First-principles data

ZnInGaO4 [R3m], Sb on In's site, ordered model, charge +2 by PBEsol => smallest eigenvalue of the on-site force-constant matrix of Sb 23.6 eV/Å², intermediate principal on-site spring constant k_mid of antimony 33.8 eV/Å², Sb self-force constant along the stiffest principal axis 34.4 eV/Å²